Crystal	System	Theory	Remark	Result
slab model of the orthorhombic Pca21 ZrO2 (011) surface (free-standing, 8 cation layers)	polar axis [001], NH occupying surface O sites at a coverage of 1 per 38 Å² on each face	LDA on r2SCAN+rVV10 geometries	not checked against measurements; includes the effect of the field from its faces' net charge; the bare film is only metastable; it may have no barrier to the lower form; only metastable	formation energy per NH replacing one O of the pristine slab, using NH3 and producing H2O (negative if favorable) 0.991 eV
substrate-free HfO2 film 2 cation layers thick, cut parallel to the (001) plane of the monoclinic P21/c crystal	2 O replaced by 2 F apiece on each surface per 26 Å² cell	one-shot HSE06 on r2SCAN+rVV10 orbitals and geometries	not checked against measurements; the bare film is only metastable	substitution energy per O replaced with 2 F, relative to the clean slab, with HF as reactant and H2O as by-product (negative if exothermic) -2.335 eV; IP − IP_bare (each from the bulk valence band edge and averaged over both faces) 2.23 eV